At the r²SCAN-D4//PBE0-D3(BJ) level, the gas-phase reaction BCl2(NiPr2) → BCl2(NHiPr) + propene (remark: not checked against measurements) shows a single-step enthalpy barrier at 298 K of 283.5 kJ/mol.